[phonons alone in PBEsol, at 300 K, with spin-orbit coupling] PdTl in P6/mmm: electron-phonon resistivity at 300 K (SOC included) = 16.94 μΩ·cm, electron mean free path at 300 K including spin-orbit coupling = 9.8 nm
[phonons alone in PBEsol, at 300 K, with spin-orbit coupling] Sc₂PbTe in P-6m2, #187: electron-phonon resistivity at 300 K (SOC included) = 76.71 μΩ·cm, electron mean free path at 300 K including spin-orbit coupling = 4.7 nm
[phonons alone in PBEsol, at 300 K, with spin-orbit coupling] L10 PtZn: electron-phonon resistivity at 300 K (SOC included) = 3.55 μΩ·cm, electron mean free path at 300 K including spin-orbit coupling = 33.4 nm